## Cs₂K₂MgIn₂As₄ [No. 50]
r2SCAN+rVV10 results
D_calc: 4.30 g/cm3
energy above the lowest-energy combination of other phases: 29 meV/atom
cohesive energy: 2.72 eV atom⁻¹